Simulation summary

NbMoS3Se, freestanding sheet, uniaxially strained by +1.5% along a shortest lattice vector by MACE-MPA-0 (machine-learned potential) → total energy per atom referenced to zero strain 1.933 meV/atom, σ_2D (uniaxial, tensile positive) 1.325 N/m